DFT results

[the bands' velocities (r2SCAN, with PBEsol's spin-orbit correction)] PdPtBe4 (space group Pmn21, No. 31), spin-orbit: if heavy: Drude plasma energy at the r2SCAN level, with any correction for the spin-orbit interaction = 5.25 eV
[the bands' velocities (r2SCAN, with PBEsol's spin-orbit correction)] D022 HfAl3 (space group I4/mmm, No. 139), spin-orbit: if heavy: Drude plasma energy at the r2SCAN level, with any correction for the spin-orbit interaction = 4.97 eV
[the bands' velocities (r2SCAN, with PBEsol's spin-orbit correction)] Hf2TiB6 (space group P6/mmm, No. 191), spin-orbit: if heavy: Drude plasma energy at the r2SCAN level, with any correction for the spin-orbit interaction = 4.09 eV
[the bands' velocities (r2SCAN, with PBEsol's spin-orbit correction)] Mg8GeSb (space group P4mm, No. 99), spin-orbit: if heavy: Drude plasma energy at the r2SCAN level, with any correction for the spin-orbit interaction = 4.41 eV
[the bands' velocities (r2SCAN, with PBEsol's spin-orbit correction)] BaTaO3 (space group Pm-3m), spin-orbit: if heavy: Drude plasma energy at the r2SCAN level, with any correction for the spin-orbit interaction = 4.75 eV
[the bands' velocities (r2SCAN, with PBEsol's spin-orbit correction)] TaV2P (space group Cmcm, No. 63): Drude plasma energy at the r2SCAN level, with any correction for the spin-orbit interaction = 3.33 eV
[the bands' velocities (r2SCAN, with PBEsol's spin-orbit correction)] ScZrSb2 (space group Pmma, No. 51), spin-orbit: if heavy: Drude plasma energy at the r2SCAN level, with any correction for the spin-orbit interaction = 3.18 eV
[the bands' velocities (r2SCAN, with PBEsol's spin-orbit correction)] Hf2Zr3B10 (space group P6/mmm), spin-orbit: if heavy: Drude plasma energy at the r2SCAN level, with any correction for the spin-orbit interaction = 4.51 eV
[the bands' velocities (r2SCAN, with PBEsol's spin-orbit correction)] ordered TaW0.5Mo1.5 (space group Amm2, No. 38): Drude plasma energy at the r2SCAN level, with any correction for the spin-orbit interaction = 6.33 eV
[the bands' velocities (r2SCAN, with PBEsol's spin-orbit correction)] HfVP (space group Pnma, No. 62), spin-orbit: if heavy: Drude plasma energy at the r2SCAN level, with any correction for the spin-orbit interaction = 2.60 eV
[the bands' velocities (r2SCAN, with PBEsol's spin-orbit correction)] hexagonal TaB2, spin-orbit: if heavy: Drude plasma energy at the r2SCAN level, with any correction for the spin-orbit interaction = 9.09 eV
[the bands' velocities (r2SCAN, with PBEsol's spin-orbit correction)] Hf2NbHgB4 (space group P-6m2, No. 187), spin-orbit: if heavy: Drude plasma energy at the r2SCAN level, with any correction for the spin-orbit interaction = 4.31 eV